Simulation summary

HSE06 fit to orders gives Ni2CrOsO6 in R-3 (transition: Curie) a Curie temperature TC in the mean-field approximation (energy-mapping method, HSE06) of 441 K, a paramagnetic Curie temperature θp by energy-mapping analysis with HSE06 of -448 K, a HSE06 spin-wave bandwidth from exchange constants fitted to magnetic orderings of 126 meV and a spin-wave stiffness D from HSE06 energy mapping of 336 meV Å².
HSE06 fit to orders gives Fe₃GaO₆ in Pna2₁, no. 33 (transition: Curie) a Curie temperature TC in the mean-field approximation (energy-mapping method, HSE06) of 644 K, a paramagnetic Curie temperature θp by energy-mapping analysis with HSE06 of -699 K, a HSE06 spin-wave bandwidth from exchange constants fitted to magnetic orderings of 92 meV and a spin-wave stiffness D from HSE06 energy mapping of 180 meV Å².
HSE06 fit to orders predicts that RbFeO2 in Cc (transition: Curie) has a Curie temperature TC in the mean-field approximation (energy-mapping method, HSE06) of 1257 K, a paramagnetic Curie temperature θp by energy-mapping analysis with HSE06 of -1294 K and a HSE06 spin-wave bandwidth from exchange constants fitted to magnetic orderings of 132 meV.
HSE06 fit to orders gives Fe₂O₃ (ferric oxide) in P-1, no. 2 (transition: Curie) a Curie temperature TC in the mean-field approximation (energy-mapping method, HSE06) of 1092 K, a paramagnetic Curie temperature θp by energy-mapping analysis with HSE06 of -1074 K, a HSE06 spin-wave bandwidth from exchange constants fitted to magnetic orderings of 150 meV and a spin-wave stiffness D from HSE06 energy mapping of 824 meV Å². When Fe2O3 (hematite, R-3c) is measured, the Curie-Weiss temperature is -2000 K.